Si2 Y3 (P4/mbm), aluminum substituting for silicon, x_Al = 25% by MS-PBEl -> density of states within about 0.4 eV of the Fermi energy 0.789 states/eV per atom
Ba2 Ge1 Pt6 Sn1 (C2/m) by mBEEF -> density of states within about 0.4 eV of the Fermi energy 0.319 states/eV per atom
Ir3Co11 (P-6m2), Au substituting for Ir (site 1 of 2), 8.33% Au by DFT (r2SCAN) (remark: doubtful: differences from other cells or methods may come from unequal k-meshes, smearings or other settings) -> density of states within about 0.4 eV of the Fermi energy 0.877 states/eV per atom, spin polarisation near the Fermi level -53.27 %, net magnetic moment of the simulation cell (spin only) 85.38 μB, maximum site-projected spin moment 2.061 μB
Ag3 Cu2 (P4mm), platinum substituting for copper (site 4 of 4), 1/16 substitution by DFT (r2SCAN) -> density of states within about 0.4 eV of the Fermi energy 0.274 states/eV per atom
Fe3 Ir6 Ni5 (Amm2) by DFT (PBEsol) -> density of states within about 0.4 eV of the Fermi energy 1.152 states/eV per atom, spin polarisation near the Fermi level -1.24 %, shear modulus (VRH average) 140.7 GPa, aggregate Young's modulus Y (VRH) 358.5 GPa, maximum site-projected spin moment 2.684 μB, energy relative to the composition-weighted average of Ir3Ni4 and Ir3Fe4 in their I4/mmm forms -41.08 meV/atom
Nb1 S4 W1 (P-6m2), rhenium substituting for niobium, 1/4 substitution by GFN1-xTB (tight binding) (remark: doubtful: it relaxed to a cell whose proportions differ from the given one's by over 8%) -> density of states within about 0.4 eV of the Fermi energy 0.365 states/eV per atom
Ag3 Sc2 (I4/mmm) by OFR2 -> density of states within about 0.4 eV of the Fermi energy 0.663 states/eV per atom
Mg2 O4 V1 (Fd-3m), silver substituting for vanadium, 1/4 substitution by HISS -> density of states within about 0.4 eV of the Fermi energy 0.000 states/eV per atom, maximum site-projected spin moment 0.827 μB
Fe1 Ge2 (I4/mcm), lead substituting for germanium, 1/16 substitution by DFT (r2SCAN) -> density of states within about 0.4 eV of the Fermi energy 0.411 states/eV per atom, spin polarisation near the Fermi level -6.77 %, net magnetic moment of the simulation cell (spin only) 14.92 μB, maximum site-projected spin moment 2.188 μB
Zr2AgSe4 (I41/amd), W substituting for Zr, 1 in 8 by MVS (remark: doubtful: the average over energy may be far from the value at the Fermi level itself, and can even change the other way) -> density of states within about 0.4 eV of the Fermi energy 0.211 states/eV per atom
Cl2 F4 Rb2 W1 (C2/m), selenium substituting for chlorine, 1/8 substitution by DFT (PBEsol) -> density of states within about 0.4 eV of the Fermi energy 0.765 states/eV per atom
Mg2WRh3 (P4/mmm), Sn substituting for Mg, 1 in 8 by vdW-DF3-opt1 -> density of states within about 0.4 eV of the Fermi energy 0.573 states/eV per atom
Co1 Hf1 Rh2 (P4/mmm), neutral rhodium antisite on the hafnium site, 32 atoms per supercell by DFT (PBEsol) (remark: doubtful: it relaxed to a cell whose proportions differ from the given one's by over 8%) -> density of states within about 0.4 eV of the Fermi energy 1.163 states/eV per atom, net magnetic moment of the simulation cell (spin only) 0.053 μB, maximum site-projected spin moment 0.499 μB
Cu2 Sn1 (P4/nmm), germanium substituting for tin, 1/8 substitution by SG4 -> density of states within about 0.4 eV of the Fermi energy 0.320 states/eV per atom
Sc3InHf2N6 (Pm), neutral Hf vacancy (site 2 of 2), 24-atom cell by DFT (r2SCAN) -> density of states within about 0.4 eV of the Fermi energy 0.002 states/eV per atom
Nb14 Rh1 W1 (Cmmm), neutral niobium vacancy (site 4 of 6), 32 atoms per supercell by HISS -> density of states within about 0.4 eV of the Fermi energy 0.918 states/eV per atom
Ge1 Hf3 (P1), neutral hafnium vacancy (next to 3 Ge and 10 Hf), 32 atoms per supercell by DFT (LDA) -> density of states within about 0.4 eV of the Fermi energy 0.921 states/eV per atom
Ag1 Au5 Si1 (P4/mmm) by DFT (r2SCAN) -> density of states within about 0.4 eV of the Fermi energy 0.286 states/eV per atom
Ag4 Mn1 Pt4 (Cm) by BEEF-vdW -> density of states within about 0.4 eV of the Fermi energy 0.502 states/eV per atom, spin polarisation near the Fermi level 2.98 %, maximum site-projected spin moment 3.897 μB
ordered Ta0.8Nb0.2 (I4/m), neutral niobium vacancy, 25 atoms per supercell by DFT (PBEsol) -> density of states within about 0.4 eV of the Fermi energy 1.276 states/eV per atom
Nb1 Rh2 Ru4 Ta1 (P4/mmm), tungsten substituting for niobium, 1/4 substitution by DFT (r2SCAN) -> density of states within about 0.4 eV of the Fermi energy 0.877 states/eV per atom
U2Co2Al (P4/mbm) by GAM -> density of states within about 0.4 eV of the Fermi energy 2.522 states/eV per atom
Ca5 In1 Si2 (Fmmm), neutral calcium antisite on the indium site, 32 atoms per supercell by MS0 -> density of states within about 0.4 eV of the Fermi energy 0.462 states/eV per atom
Co1 Fe2 Ni3 Pt2 (P4mm), neutral nickel antisite on the iron site (next to 4 Co, 4 Ni and 4 Pt), 32 atoms per supercell by r²SCAN+rVV10 -> density of states within about 0.4 eV of the Fermi energy 0.717 states/eV per atom, spin polarisation near the Fermi level -55.76 %, net magnetic moment of the simulation cell (spin only) 41.84 μB, maximum site-projected spin moment 3.306 μB
Ga2 Sb1 Y1 (P4/mmm), neutral yttrium vacancy, 32 atoms per supercell by hybrid DFT (HSE06) -> density of states within about 0.4 eV of the Fermi energy 0.396 states/eV per atom
Ir2 Np1 Si2 (Cmme) by DFT (r2SCAN) (remark: not the ground state) -> density of states within about 0.4 eV of the Fermi energy 0.765 states/eV per atom, spin polarisation near the Fermi level 46.51 %, maximum site-projected spin moment 3.535 μB
Al1 Co2 Ge1 (Fm-3m), silicon substituting for aluminum, 1/8 substitution by DFT (PBEsol) -> density of states within about 0.4 eV of the Fermi energy 0.494 states/eV per atom, spin polarisation near the Fermi level 7.69 %, net magnetic moment of the simulation cell (spin only) 10.23 μB, maximum site-projected spin moment 0.694 μB
Ba2 Ga4 Mg1 Zn3 (P-4m2), neutral zinc vacancy (5-fold site), 30 atoms per supercell by DFT (PBEsol) -> density of states within about 0.4 eV of the Fermi energy 0.554 states/eV per atom
ZrPdIn5 (P4/mmm), Cu substituting for Pd, 1 in 4 by DFT (r2SCAN) -> density of states within about 0.4 eV of the Fermi energy 0.456 states/eV per atom
Mg2 Pd3 Pt1 (Cmmm) by DFT (PBEsol) -> density of states within about 0.4 eV of the Fermi energy 0.517 states/eV per atom
Bi6 Ca1 La1 (P4/mmm), silicon substituting for bismuth (next to 8 Bi and 4 Ca), 1/24 substitution by HSE12 -> density of states within about 0.4 eV of the Fermi energy 0.460 states/eV per atom
Co6 Si4 Zr1 (P-6m2), neutral cobalt vacancy (12-fold site), 33 atoms per supercell by r²SCAN+rVV10 -> density of states within about 0.4 eV of the Fermi energy 0.588 states/eV per atom